First-principles data

| Crystal | Space group | Method | Result |
|---|---|---|---|
| NiAsO₃ | P1, No. 1 | r2SCAN+U and HSE06 | longitudinal e_max 1.27 C m⁻²; maximum longitudinal piezoelectric strain coefficient 12.7 pC/N; highest shear-mode piezoelectric charge coefficient 19.6 pC/N; absolute value of the hydrostatic piezoelectric charge coefficient 4.4 pC/N; longitudinal piezoelectric g constant maximised over direction 112 mV m/N; maximum piezoelectric coupling k² for the thickness mode 9.0 % |
| ordered Mg₀.₅Cd₀.₅S | R3m, No. 160 | r2SCAN | longitudinal e_max 0.36 C m⁻²; maximum longitudinal piezoelectric strain coefficient 6.2 pC/N; highest shear-mode piezoelectric charge coefficient 10.6 pC/N; absolute value of the hydrostatic piezoelectric charge coefficient 0.1 pC/N; longitudinal piezoelectric g constant maximised over direction 90.8 mV m/N; maximum piezoelectric coupling k² for the thickness mode 2.0 % |
| NaMg3Al6Si6O18(BO3)3(OH)4 | R3m | r2SCAN | longitudinal e_max 0.38 C m⁻²; maximum longitudinal piezoelectric strain coefficient 2.3 pC/N; highest shear-mode piezoelectric charge coefficient 4.4 pC/N; absolute value of the hydrostatic piezoelectric charge coefficient 2.3 pC/N; longitudinal piezoelectric g constant maximised over direction 40.9 mV m/N; maximum piezoelectric coupling k² for the thickness mode 1.4 % |
| C2H4AgN5O5 | Cc | r2SCAN+rVV10 and r2SCAN | longitudinal e_max 0.37 C m⁻²; longitudinal piezoelectric g constant maximised over direction 230 mV m/N; maximum clamped-film piezoelectric constant e_31,f 0.24 C m⁻²; max. energy harvesting FoM 1.2 GPa |
| Tl₃AsS₃ | R3m, No. 160 | r2SCAN+rVV10 and r2SCAN | longitudinal e_max 0.69 C m⁻²; maximum longitudinal piezoelectric strain coefficient 24.4 pC/N; highest shear-mode piezoelectric charge coefficient 37.9 pC/N; absolute value of the hydrostatic piezoelectric charge coefficient 14.1 pC/N; longitudinal piezoelectric g constant maximised over direction 132 mV m/N; maximum piezoelectric coupling k² for the thickness mode 7.1 % |
| ordered Na₀.₂₅Li₀.₇₅NH₂ | I4̄, No. 82 | r2SCAN | longitudinal e_max 0.17 C m⁻²; absolute value of the hydrostatic piezoelectric charge coefficient 0.0 pC/N; maximum clamped-film piezoelectric constant e_31,f 0.35 C m⁻² |
| AgMg2GaSe4 | I-42m | r2SCAN+rVV10 and r2SCAN | longitudinal e_max 0.22 C m⁻²; maximum longitudinal piezoelectric strain coefficient 4.5 pC/N; highest shear-mode piezoelectric charge coefficient 8.6 pC/N; absolute value of the hydrostatic piezoelectric charge coefficient 0.0 pC/N; longitudinal piezoelectric g constant maximised over direction 62.8 mV m/N; maximum piezoelectric coupling k² for the thickness mode 0.8 % |
| RhSeF | P3m1, No. 156 | r2SCAN+rVV10 and r2SCAN | longitudinal e_max 0.44 C m⁻²; maximum longitudinal piezoelectric strain coefficient 6.2 pC/N; highest shear-mode piezoelectric charge coefficient 4.3 pC/N; absolute value of the hydrostatic piezoelectric charge coefficient 9.9 pC/N; longitudinal piezoelectric g constant maximised over direction 105 mV m/N; maximum piezoelectric coupling k² for the thickness mode 6.5 % |
| CdBeO2 | Pna21 | r2SCAN | longitudinal e_max 1.14 C m⁻²; maximum longitudinal piezoelectric strain coefficient 7.6 pC/N; highest shear-mode piezoelectric charge coefficient 12.4 pC/N; absolute value of the hydrostatic piezoelectric charge coefficient 0.3 pC/N; longitudinal piezoelectric g constant maximised over direction 68.6 mV m/N; maximum piezoelectric coupling k² for the thickness mode 4.6 % |
| Y3AlSe6 | Cmc21 | r2SCAN+rVV10 and r2SCAN | longitudinal e_max 0.06 C m⁻²; maximum longitudinal piezoelectric strain coefficient 1.0 pC/N; highest shear-mode piezoelectric charge coefficient 2.2 pC/N; absolute value of the hydrostatic piezoelectric charge coefficient 1.0 pC/N; longitudinal piezoelectric g constant maximised over direction 9.3 mV m/N; maximum piezoelectric coupling k² for the thickness mode 0.0 % |
| NiCoV₄O₁₂ | P1, No. 1 | r2SCAN+U and HSE06 | longitudinal e_max 0.08 C m⁻²; maximum longitudinal piezoelectric strain coefficient 0.9 pC/N; highest shear-mode piezoelectric charge coefficient 1.7 pC/N; absolute value of the hydrostatic piezoelectric charge coefficient 0.5 pC/N; longitudinal piezoelectric g constant maximised over direction 10.4 mV m/N; maximum piezoelectric coupling k² for the thickness mode 0.1 % |
| LaYCu₂O₂Se₂ | P4mm, No. 99 | r2SCAN | longitudinal e_max 0.58 C m⁻²; maximum longitudinal piezoelectric strain coefficient 13.3 pC/N; highest shear-mode piezoelectric charge coefficient 33.7 pC/N; absolute value of the hydrostatic piezoelectric charge coefficient 1.5 pC/N; longitudinal piezoelectric g constant maximised over direction 70.6 mV m/N; maximum piezoelectric coupling k² for the thickness mode 1.5 % |
| SrBi₂Ta₂O₉ | Cmc2₁, No. 36 | r2SCAN+rVV10 and r2SCAN | longitudinal e_max 0.88 C m⁻²; maximum longitudinal piezoelectric strain coefficient 19.2 pC/N; highest shear-mode piezoelectric charge coefficient 46.9 pC/N; absolute value of the hydrostatic piezoelectric charge coefficient 4.6 pC/N; longitudinal piezoelectric g constant maximised over direction 66.8 mV m/N; maximum piezoelectric coupling k² for the thickness mode 3.2 % |
| CaSnTeO6 | P312 | r2SCAN | longitudinal e_max 0.17 C m⁻²; maximum longitudinal piezoelectric strain coefficient 1.2 pC/N; highest shear-mode piezoelectric charge coefficient 2.5 pC/N; absolute value of the hydrostatic piezoelectric charge coefficient 0.0 pC/N; longitudinal piezoelectric g constant maximised over direction 13.6 mV m/N; maximum piezoelectric coupling k² for the thickness mode 0.1 % |
| Ag₄HgSi₂S₇ | Cc, No. 9 | r2SCAN | longitudinal e_max 0.80 C m⁻²; maximum longitudinal piezoelectric strain coefficient 22.3 pC/N; highest shear-mode piezoelectric charge coefficient 40.0 pC/N; absolute value of the hydrostatic piezoelectric charge coefficient 4.2 pC/N; longitudinal piezoelectric g constant maximised over direction 164 mV m/N; maximum piezoelectric coupling k² for the thickness mode 6.2 % |
| ScSnO₂F | P4mm, No. 99 | r2SCAN | longitudinal e_max 0.81 C m⁻²; maximum longitudinal piezoelectric strain coefficient 55.6 pC/N; highest shear-mode piezoelectric charge coefficient 54.6 pC/N; absolute value of the hydrostatic piezoelectric charge coefficient 27.8 pC/N; longitudinal piezoelectric g constant maximised over direction 455 mV m/N; maximum piezoelectric coupling k² for the thickness mode 19.8 % |
| IrAsS | Pca2₁, No. 29 | r2SCAN | longitudinal e_max 0.13 C m⁻²; maximum longitudinal piezoelectric strain coefficient 0.4 pC/N; highest shear-mode piezoelectric charge coefficient 0.8 pC/N; absolute value of the hydrostatic piezoelectric charge coefficient 0.5 pC/N; longitudinal piezoelectric g constant maximised over direction 2.5 mV m/N; maximum piezoelectric coupling k² for the thickness mode 0.0 % |
| Bi2CuMnO6 | C2 | r2SCAN+U and HSE06 | longitudinal e_max 4.73 C m⁻²; maximum longitudinal piezoelectric strain coefficient 28.6 pC/N; highest shear-mode piezoelectric charge coefficient 74.7 pC/N; absolute value of the hydrostatic piezoelectric charge coefficient 11.4 pC/N; longitudinal piezoelectric g constant maximised over direction 52.7 mV m/N; maximum piezoelectric coupling k² for the thickness mode 21.8 % |
| Ba2AuP | R3m | r2SCAN+rVV10 and r2SCAN | longitudinal e_max 0.18 C m⁻²; maximum longitudinal piezoelectric strain coefficient 5.9 pC/N; highest shear-mode piezoelectric charge coefficient 7.0 pC/N; absolute value of the hydrostatic piezoelectric charge coefficient 0.7 pC/N; longitudinal piezoelectric g constant maximised over direction 44.3 mV m/N; maximum piezoelectric coupling k² for the thickness mode 0.5 % |
| AgGeBO₄ | I4̄, No. 82 | r2SCAN | longitudinal e_max 0.17 C m⁻²; maximum longitudinal piezoelectric strain coefficient 1.9 pC/N; highest shear-mode piezoelectric charge coefficient 10.0 pC/N; absolute value of the hydrostatic piezoelectric charge coefficient 0.0 pC/N; longitudinal piezoelectric g constant maximised over direction 27.8 mV m/N; maximum piezoelectric coupling k² for the thickness mode 0.3 % |
| Cu₆TaVSe₈ | P4̄m2, No. 115 | r2SCAN | longitudinal e_max 0.14 C m⁻²; maximum longitudinal piezoelectric strain coefficient 3.4 pC/N; highest shear-mode piezoelectric charge coefficient 6.0 pC/N; absolute value of the hydrostatic piezoelectric charge coefficient 0.0 pC/N; longitudinal piezoelectric g constant maximised over direction 51.3 mV m/N; maximum piezoelectric coupling k² for the thickness mode 0.4 % |
| K₂MnV₂O₇ | P4̄2₁m, No. 113 | r2SCAN+U and HSE06 | longitudinal e_max 0.04 C m⁻²; maximum longitudinal piezoelectric strain coefficient 0.7 pC/N; highest shear-mode piezoelectric charge coefficient 5.6 pC/N; absolute value of the hydrostatic piezoelectric charge coefficient 0.0 pC/N; longitudinal piezoelectric g constant maximised over direction 12.4 mV m/N; maximum piezoelectric coupling k² for the thickness mode 0.1 % |
| In₃MoO₇ | P2₁, No. 4 | r2SCAN+U and HSE06 | longitudinal e_max 2.39 C m⁻²; maximum longitudinal piezoelectric strain coefficient 13.0 pC/N; highest shear-mode piezoelectric charge coefficient 21.3 pC/N; absolute value of the hydrostatic piezoelectric charge coefficient 11.2 pC/N; longitudinal piezoelectric g constant maximised over direction 35.3 mV m/N; maximum piezoelectric coupling k² for the thickness mode 6.8 % |
| MgSnN2 | I-42d | r2SCAN | longitudinal e_max 0.67 C m⁻²; maximum longitudinal piezoelectric strain coefficient 3.3 pC/N; highest shear-mode piezoelectric charge coefficient 6.7 pC/N; absolute value of the hydrostatic piezoelectric charge coefficient 0.0 pC/N; longitudinal piezoelectric g constant maximised over direction 37.9 mV m/N; maximum piezoelectric coupling k² for the thickness mode 1.9 % |
| C₂H₆N₄O₄PRb | Fdd2, No. 43 | r2SCAN+rVV10 and r2SCAN | longitudinal e_max 0.11 C m⁻²; maximum longitudinal piezoelectric strain coefficient 3.7 pC/N; highest shear-mode piezoelectric charge coefficient 6.0 pC/N; absolute value of the hydrostatic piezoelectric charge coefficient 2.5 pC/N; longitudinal piezoelectric g constant maximised over direction 92.9 mV m/N; maximum piezoelectric coupling k² for the thickness mode 0.8 % |
| Na4Al3Ge3O12Br | P-43n | r2SCAN | longitudinal e_max 0.26 C m⁻²; maximum longitudinal piezoelectric strain coefficient 4.2 pC/N; highest shear-mode piezoelectric charge coefficient 7.3 pC/N; absolute value of the hydrostatic piezoelectric charge coefficient 0.0 pC/N; longitudinal piezoelectric g constant maximised over direction 89.7 mV m/N; maximum piezoelectric coupling k² for the thickness mode 1.5 % |
| ZnInAlTeSe₃ | P1, No. 1 | r2SCAN+rVV10 and r2SCAN | longitudinal e_max 0.23 C m⁻²; maximum longitudinal piezoelectric strain coefficient 3.5 pC/N; highest shear-mode piezoelectric charge coefficient 6.0 pC/N; absolute value of the hydrostatic piezoelectric charge coefficient 0.3 pC/N; longitudinal piezoelectric g constant maximised over direction 39.5 mV m/N; maximum piezoelectric coupling k² for the thickness mode 0.7 % |
| La₅Mo₄O₁₆ | P1, No. 1 | r2SCAN+U and PBEsol+U | longitudinal e_max 0.29 C m⁻²; maximum longitudinal piezoelectric strain coefficient 2.7 pC/N; highest shear-mode piezoelectric charge coefficient 5.6 pC/N; absolute value of the hydrostatic piezoelectric charge coefficient 0.3 pC/N; longitudinal piezoelectric g constant maximised over direction 9.4 mV m/N; maximum piezoelectric coupling k² for the thickness mode 0.1 % |
| CuCNH₂S₂ | P2₁2₁2₁, No. 19 | r2SCAN | longitudinal e_max 0.06 C m⁻²; maximum longitudinal piezoelectric strain coefficient 2.3 pC/N; highest shear-mode piezoelectric charge coefficient 9.4 pC/N; absolute value of the hydrostatic piezoelectric charge coefficient 0.0 pC/N; longitudinal piezoelectric g constant maximised over direction 38.8 mV m/N; maximum piezoelectric coupling k² for the thickness mode 0.1 % |
| Li2CdGeO4 | Pmn21 | r2SCAN | longitudinal e_max 1.01 C m⁻²; maximum longitudinal piezoelectric strain coefficient 11.8 pC/N; highest shear-mode piezoelectric charge coefficient 16.7 pC/N; absolute value of the hydrostatic piezoelectric charge coefficient 0.7 pC/N; longitudinal piezoelectric g constant maximised over direction 137 mV m/N; maximum piezoelectric coupling k² for the thickness mode 9.7 % |
| CuPtPS₂ | Cmc2₁, No. 36 | r2SCAN | longitudinal e_max 0.27 C m⁻²; maximum longitudinal piezoelectric strain coefficient 1.8 pC/N; highest shear-mode piezoelectric charge coefficient 5.2 pC/N; absolute value of the hydrostatic piezoelectric charge coefficient 0.2 pC/N; longitudinal piezoelectric g constant maximised over direction 10.7 mV m/N; maximum piezoelectric coupling k² for the thickness mode 0.1 % |
| ordered InAs₀.₂₅P₀.₇₅ | Amm2, No. 38 | r2SCAN+rVV10 and r2SCAN | longitudinal e_max 0.01 C m⁻²; maximum longitudinal piezoelectric strain coefficient 0.1 pC/N; highest shear-mode piezoelectric charge coefficient 0.2 pC/N; absolute value of the hydrostatic piezoelectric charge coefficient 0.0 pC/N; longitudinal piezoelectric g constant maximised over direction 1.1 mV m/N; maximum piezoelectric coupling k² for the thickness mode 0.0 % |